Calculated properties

When the second intermediate in the aqueous oxidation of the Si-Ge bond of SiF3-Ge(SiH3)3 (a cluster model of SiGe) by peracetic acid (3 further explicit waters, etchant at 1 mol/L, multistep oxidation; at this point: adduct) is calculated with ωB97M-V/SMD//B3LYP-D4, the Si–Ge(leaving group) Wiberg bond index is 0.76, the partial charge on the central Si from IAO population analysis is 1.67 e and the IAO charge on the leaving Ge is -0.38 e.

We ran ωB97M-V/SMD//B3LYP-D4 on the second transition state for cleavage of the Si–Ge bond in the SiGe cluster model Si(GeH3)(OH)2-GeH3 by OH⁻ in water (1 further explicit water, etchant at 1 mol/L, associative path; at this point: Si-Ge breaks) and found that its Si–Ge(leaving group) Wiberg bond index is 0.40, its partial charge on the central Si from IAO population analysis is 1.44 e and its IAO charge on the leaving Ge is -0.24 e.

We ran ωB97M-V/SMD//B3LYP-D4 on the first intermediate in the aqueous cleavage of the Si-Ge bond of SiH(GeH3)2-GeH3 (a cluster model of SiGe) by HF2⁻ with NH4⁺ (3 further explicit waters, etchant at 1 mol/L, its parts already together, associative path; at this point: adduct) and found that its Si–Ge(leaving group) Wiberg bond index is 0.74, its partial charge on the central Si from IAO population analysis is 0.48 e, its IAO charge on the leaving Ge is 0.00 e and its Wiberg index of the Si–F bond just formed is 0.30.

When the transition state in the aqueous oxidation of the Si-Ge bond of SiH3-GeH3 (a cluster model of SiGe) by H2SO5 (3 further explicit waters, etchant at 1 mol/L, its parts already together, one-step oxidation; at this point: Si-O forms, Ge-O forms, Si-Ge breaks, O-O breaks and 2 H transfers) is calculated with ωB97M-V/SMD//B3LYP-D4, the Si–Ge(leaving group) Wiberg bond index is 0.76, the partial charge on the central Si from IAO population analysis is 0.64 e, the IAO charge on the leaving Ge is 0.18 e and the Wiberg bond index of the forming Si–O bond is 0.38.

When the transition state in the aqueous oxidation of the Si-Ge bond of SiH2(OH)-GeH3 (a cluster model of SiGe) by ClO⁻ (3 further explicit waters, etchant at 1 mol/L, one-step oxidation; at this point: Si-O forms, Ge-O forms, Si-Ge breaks and O-Cl breaks) is calculated with ωB97M-V/SMD//B3LYP-D4, the Si–Ge(leaving group) Wiberg bond index is 0.91, the partial charge on the central Si from IAO population analysis is 0.92 e, the IAO charge on the leaving Ge is 0.15 e and the Wiberg bond index of the forming Si–O bond is 0.21.

We ran ωB97M-V/SMD//B3LYP-D4 on the Si(GeH3)(OH)F–GeH3 molecule in water (before any attack on the bond shown by the dash) and found that its Si–Ge(leaving group) Wiberg bond index is 0.94, its partial charge on the central Si from IAO population analysis is 1.18 e, its IAO charge on the leaving Ge is 0.19 e, its HOMO energy is -9.222 eV and its LUMO eigenvalue (state may have diffuse character) is 0.920 eV.

We ran ωB97M-V/SMD//B3LYP-D4 on TS2 for aqueous Si–Ge hydrolysis of Si(GeH3)(OH)2-GeH3 (SiGe cluster model) by H2O (6 further explicit waters, in pure water, associative path; at this point: Si-Ge breaks and H transfer) and found that its Si–Ge(leaving group) Wiberg bond index is 0.52, its partial charge on the central Si from IAO population analysis is 1.35 e and its IAO charge on the leaving Ge is -0.17 e.

We ran ωB97M-V/SMD//B3LYP-D4 on the second transition state in the aqueous oxidation of the Si-Ge bond of Si(GeH3)2(OH)-GeH3 (a cluster model of SiGe) by H2SO5 (3 further explicit waters, etchant at 1 mol/L, its parts already together, multistep oxidation; at this point: Ge-O forms, Si-Ge breaks, O-O breaks and 2 H transfers) and found that its Si–Ge(leaving group) Wiberg bond index is 0.81, its partial charge on the central Si from IAO population analysis is 0.79 e and its IAO charge on the leaving Ge is 0.20 e.